According to r2SCAN meta-GGA, HfZr3CN3 in Amm2, orthorhombic has a formation energy of -1.8 eV/atom.
At the GGA-PBEsol level, ordered Zn0.75Cd0.25Se in P-43m, cubic shows a formation energy of -0.6 eV/atom.
At the PET-MAD-S 1.6 (machine-learned potential) level, HfSnGe2Si2N8 in Pm, monoclinic shows a formation energy of -0.7 eV/atom.
At the DFT-LDA level, In5GaAs3P3 in Pm, monoclinic shows a formation energy of -0.2 eV/atom.
According to rSCAN, Mg2SnSiO6 in Cc (remark: doubtful: it includes the strain energy of another functional's geometry) has a formation energy of -2.6 eV/atom.
According to PBE+D3(BJ), a 2D form of InSbTe3 in R3m, rhombohedral (1 monolayer) has a formation energy of -0.1 eV/atom.
At the r2SCAN meta-GGA level, GaSc2SbSeTe5 in Pm, monoclinic (remark: doubtful: it includes the strain energy of another functional's geometry) shows a formation energy of -0.9 eV/atom.
According to GGA-PBE, Ca6As3Br2Cl in P31m, trigonal has a formation energy of -1.7 eV/atom.